DFT results

compound, method, remark, result
reaction MoH2(EtCp)2* + O* → MoH2(EtCp)* + cyclo[C(CH2CH3)(O)CHCHCHCH]* on Mo(110), harmonic transition-state theory on r2SCAN+rVV10//rev-vdW-DF2, "the same calculation in rev-vdW-DF2 missed its lab check on barriers; the saddle is only one stage's, and another may be higher; the barrier may be too low, as DFT didn't follow the whole path; DFT didn't follow the whole path", "log10 of the forward rate coefficient in s⁻¹ per surface site at 200 °C, for unit coverages of the reactants -9.5; log10 of the forward rate coefficient in s⁻¹ per surface site at 300 °C, for unit coverages of the reactants -5.7; log10 of the forward rate coefficient in s⁻¹ per surface site at 400 °C, for unit coverages of the reactants -3.0; log10 of the reverse rate constant in s⁻¹ at 300 °C, per site at unit coverages 5.5"
CH₃CO* → CH₂CO* + H* on Ru(0001), harmonic transition-state theory on r2SCAN+rVV10//rev-vdW-DF2, the same calculation in rev-vdW-DF2 missed its lab check on barriers, "log₁₀ of the forward rate constant kf (s⁻¹) at 200 °C 9.2; log₁₀ of the forward rate constant kf (s⁻¹) at 300 °C 9.7; log₁₀ of the forward rate constant kf (s⁻¹) at 400 °C 10.0; log10 of the reverse rate constant in s⁻¹ at 300 °C, per site at unit coverages 6.9"